DFT results

At the HSEsol level, Pb substituting for Al (site 1 of 2) in In4Al2P3As3 (P3m1) (1 in 8) (remark: doubtful) shows a net spin magnetisation per cell of 0.000 μ_B and a largest local spin magnetic moment μ_spin of 0.000 μ_B.

According to r2SCAN+SOC, vanadium replacing Zr in ZrSi2 (C2/c, #15) (1 in every 10 substituted) has a density of states N(E) averaged over approximately EF ± 0.4 eV of 0.308 states/eV per atom.

According to HSE06, a neutral Al monovacancy (V_Al) in RbAlS2 (Ama2, #40) (48-atom supercell) has a theoretical largest gap near EF of 2.727 eV, a net spin magnetisation per cell of 1 μ_B and a largest local spin magnetic moment μ_spin of 0.190 μ_B.

According to TM, the In5PAs3Sb (010) surface (Imm2, #44) (thickness t = 8.7 Å) (remark: doubtful: it includes the strain energy of another functional's geometry) has a γ_surf of 0.54 J m-2.

At the PBEsol level, a neutral Pd-on-Rh antisite defect (Pd_Rh) in Fe2RhPd9 (P4/mmm, #123) (48-atom supercell, referenced to the pure elements) shows a formation energy E_f of -0.59 eV.

At the LDA level, SrGe2I6 (C2/m, #12) (remark: doubtful: it includes the strain energy of another functional's geometry) shows a formation enthalpy of -1.12 eV atom⁻¹.

At the PBEsol level, neutral interstitial Ca (Ca_i) in Ca5InGa2 (Fmmm, #69) (32-atom supercell, referenced to the pure elements) shows a formation energy E_f of 0.79 eV.

According to HSE06, neutral interstitial Zn (Zn_i) in LaZnF5 (C2/c, #15) (28-atom supercell, referenced to the pure elements) has a formation energy E_f of 2.26 eV.